Calculated properties

When AlAs (F-43m) at a substitutional Ge doping level of 3.4×10²⁰ cm⁻³ (As-site dopant fraction x = 1.56%) (neutral dopants in a periodic supercell, undoped r2SCAN lattice parameters, without SOC) is calculated with TASK on r2SCAN geometries (remark: not checked against measurements; its carriers are neither clearly free nor bound; the valence band edge is ill-defined), the minority-spin VB edge shift (doped − undoped), lowest split level is -0.164 eV, the minority-spin spectral weight of the lowest VBM sublevel is 40 %, the change in energy with doping of the next-to-lowest level split from the top of the valence band, for minority spin is 0.196 eV and the spectral weight of the next-to-lowest minority-spin level formed by the splitting of the top of the valence band is 59 %.

We ran LAK on r2SCAN+rVV10 geometries on N-doped 2H-MoTe₂ (P63/mmc) with 1.56% of Te sites substituted (4.1×10²⁰ cm⁻³) (bulk layered structure, periodically repeated neutral impurities, r2SCAN+rVV10 lattice of the pure host, spin-orbit coupling not included) (remark: not checked against measurements; the valence band edge is ill-defined) and found that its minority-spin VB edge shift (doped − undoped), lowest split level is -0.239 eV, its minority-spin spectral weight of the lowest VBM sublevel is 46 %, its change in energy with doping of the next-to-lowest level split from the top of the valence band, for minority spin is 0.339 eV and its spectral weight of the next-to-lowest minority-spin level formed by the splitting of the top of the valence band is 49 %.